Calculated properties

The band of the antisymmetric C-H stretch of CH3 bonded to N (the lower in wavenumber of 2 such; 4 modes per cell) at the reacting site after the step O-H* + Hf(NEtMe)4 → O-Hf(NEtMe)3* + HNEtMe on Si(100)-(2×1), with one OH and one H on each dimer, and every OH on the same side of the row (1.2 nm² cell) was studied in r2SCAN+rVV10 (remark: the product may have lower forms), where its harmonic wavenumber of the band's lowest mode equals 2989 cm-1 and its harmonic wavenumber of the band's highest mode equals 3002 cm-1. The band of the umbrella of CH3 bonded to Si (3 modes per cell) at the reacting site after the step O-H* + SiMe3(NMe2) → O-SiMe3* + HNMe2 on Ge(100)-(2×1):H,OH (one of each per dimer, OH at the same end of every dimer in a row) (1.3 nm² cell) was studied in r2SCAN+rVV10 (remark: the product may have lower forms), where its harmonic wavenumber of the band's lowest mode equals 1262 cm-1 and its harmonic wavenumber of the band's highest mode equals 1269 cm-1. Within r2SCAN+rVV10, the band of the scissor of NH2 bonded to Si (2 modes per cell) at the reacting site before the step N-H* + SiMe3Cl → N-SiMe3* + HCl on (0001)-oriented β-Si3N4 with 6.0 NH2 and 6.0 NH surface species per nm² (1.5 nm² cell) (remark: such values missed their lab check in r2SCAN+rVV10) is found to have a harmonic wavenumber of the band's lowest mode of 1524 cm-1 and a harmonic wavenumber of the band's highest mode of 1529 cm-1. Within r2SCAN+rVV10, the band of the Si-O stretch of OH bonded to Si (mixed with the bend of OH bonded to Si; motion of the slab's own bonds; 4 modes per cell) at the reacting site before the step O-H* + RuCp2 → O-Ru(C5H5)* + CpH on low-cristobalite SiO2(101) (single-silanol coverage: 4.9 nm⁻²) (1.6 nm² cell) (remark: such values missed their lab check in r2SCAN+rVV10) is found to have a harmonic wavenumber of the band's lowest mode of 891 cm-1 and a harmonic wavenumber of the band's highest mode of 952 cm-1. The band of the Ge-Cl stretch of Cl bonded to Ge (4 modes per cell) on Si0.5Ge0.5(100)-(2×1), with one Cl on each dimer atom (1.2 nm² cell) was studied in r2SCAN+rVV10 (remark: one random arrangement of the alloy), where its harmonic wavenumber of the band's lowest mode equals 401 cm-1 and its harmonic wavenumber of the band's highest mode equals 405 cm-1. Within r2SCAN+rVV10, the band of the skeletal bend at C bonded to three C (2 modes per cell) at the reacting site after the step O-H* + Hf(MeCp)2Me(OMe) → O-Hf(MeCp)2(OMe)* + CH4 on hydroxylated (0001) surface of α-Al2O3 at a bridging OH coverage of 15.3 nm⁻² (1.4 nm² cell) (remark: such values missed their lab check in r2SCAN+rVV10; the product may have lower forms) is found to have a harmonic wavenumber of the band's lowest mode of 647 cm-1 and a harmonic wavenumber of the band's highest mode of 661 cm-1. The band of the bend of SiH bonded to three C (6 modes per cell) at the reacting site after the step Si-H* + SiMe3(NMe2) → Si-SiMe3* + HNMe2 on H-terminated 4H-SiC(0001) (one H per surface Si atom) (1.0 nm² cell) was studied in r2SCAN+rVV10 (remark: the product may have lower forms; less sure, as it couples to atoms that were held), where its harmonic wavenumber of the band's lowest mode equals 781 cm-1 and its harmonic wavenumber of the band's highest mode equals 811 cm-1. Within r2SCAN+rVV10, the band of the torsion of NH2 bonded to Ga (mixed with the Ga-N stretch of NH2 bonded to Ga; the 2nd highest in wavenumber of 4 such; 2 modes per cell) on GaN(0001), with NH2 on three in four of the top Ga atoms and NH3 on the rest (1.0 nm² cell) (remark: the slab has an unscreened polarization field) is found to have a harmonic wavenumber of the band's lowest mode of 525 cm-1 and a harmonic wavenumber of the band's highest mode of 529 cm-1. The band of the antisymmetric deformation of CH3 bonded to Si (6 modes per cell) at the reacting site after the step O-H* + SiMe3(NMe2) → O-SiMe3* + HNMe2 on In2O3(111) (bixbyite, hydroxylated, 3.4 bridging OH/nm²) (1.8 nm² cell) was studied in r2SCAN+rVV10 (remark: such values missed their lab check in r2SCAN+rVV10; noisy force constants; the product may have lower forms), where its harmonic wavenumber of the band's lowest mode equals 1433 cm-1, its harmonic wavenumber of the band's highest mode equals 1466 cm-1, its harmonic wavenumber (as seen by a field normal to the surface) equals 1458 cm-1 and its harmonic wavenumber (as seen by a field parallel to the surface) equals 1447 cm-1. The band of the rock of CH3 bonded to C (mixed with the twist of CH2 bonded to C and S; C-C stretch of CH3 bonded to C; the higher in wavenumber of 2 such; 2 modes per cell) at the reacting site after the step OH* + EtSH → SEt* + H2O on hydroxylated monoclinic HfO2(-111) with terminal and bridging OH densities of 2.3 and 2.3 nm⁻² respectively (1.3 nm² cell) was studied in r2SCAN+rVV10 (remark: such values missed their lab check in r2SCAN+rVV10; the product may have lower forms), where its harmonic wavenumber of the band's lowest mode equals 1044 cm-1 and its harmonic wavenumber of the band's highest mode equals 1064 cm-1. The band of the antisymmetric N-H stretch of NH2 bonded to Si (2 modes per cell) on a-Si2N2O surface (1.7 NH2 nm⁻², 3.4 OH nm⁻², 3.4 NH nm⁻²) (1.2 nm² cell) was studied in r2SCAN+rVV10 (remark: such values missed their lab check in r2SCAN+rVV10; one small patch, and a learned potential made the glass), where its harmonic wavenumber of the band's lowest mode equals 3597 cm-1 and its harmonic wavenumber of the band's highest mode equals 3613 cm-1. The band of the antisymmetric deformation of CH3 bonded to N (the higher in wavenumber of 2 such; 2 modes per cell) at the reacting site after the step SiMe3(NMe2) → SiMe3* + NMe2* on bare AlN(10-10) (0.9 nm² cell) was studied in r2SCAN+rVV10 (remark: the product may have lower forms), where its harmonic wavenumber of the band's lowest mode equals 1480 cm-1 and its harmonic wavenumber of the band's highest mode equals 1498 cm-1. The band of the bend of OH bonded to three Mg (6 modes per cell) at the reacting site after the step O-H* + MoO2Cl2 → O-MoO2Cl* + HCl on hydroxylated MgO(111), with 13.1 bridging OH per nm² (0.9 nm² cell) was studied in r2SCAN+rVV10 (remark: such values missed their lab check in r2SCAN+rVV10; the product may have lower forms; less sure, as it couples to atoms that were held), where its harmonic wavenumber of the band's lowest mode equals 681 cm-1 and its harmonic wavenumber of the band's highest mode equals 727 cm-1. Within r2SCAN+rVV10, the band of the symmetric Ru-O stretch of O bonded to three Ru (2 modes per cell) at the reacting site after the step O2 → O* + O* (O2 dissociates at its O-O bond) on clean (0001) surface of ruthenium (1.0 nm² cell) (remark: such values missed their lab check in r2SCAN+rVV10; the product may have lower forms) is found to have a harmonic wavenumber of the band's lowest mode of 533 cm-1 and a harmonic wavenumber of the band's highest mode of 551 cm-1. Within r2SCAN+rVV10, the band of the symmetric W-O stretch of O bonded to three W (8 modes per cell) on W(110), with half a layer of O in threefold hollows (2×1) (1.1 nm² cell) (remark: such values missed their lab check in r2SCAN+rVV10) is found to have a harmonic wavenumber of the band's lowest mode of 552 cm-1 and a harmonic wavenumber of the band's highest mode of 597 cm-1.